* near-interfacial Si DB (three back bonds to C) with added H in model 2 of a stack of SiO2 on {0001}-oriented 4H-SiC, 0.8 Å deep in 4H-SiC, interface 1, Si-face (0001) 4H-SiC/SiO2: HSE06 (remark: one site in one model; a lower structure may be missing; this method missed its lab check) binding energy (positive if bound) relative to interstitial H 7.2 Å into the 4H-SiC (Fermi level at the VBM of 4H-SiC) 0.25 eV, binding energy (positive if bound) relative to interstitial H 7.2 Å into the 4H-SiC (Fermi level at mid-gap of 4H-SiC) 3.38 eV, binding energy (positive if bound) relative to interstitial H 7.2 Å into the 4H-SiC (Fermi level at the CBM of 4H-SiC) 2.43 eV